Ir migration by the vacancy mechanism in Ti2N (P42/mnm) (on Ti's site, paired with a vacancy of Ti) was studied in r2SCAN meta-GGA, where its local magnetic moment on Ir in the transition state equals 0 Bohr magnetons, its relaxation volume at the saddle point equals -3.8 Å3 and its shortest Ir–N separation in the transition-state geometry equals 2.04 Å.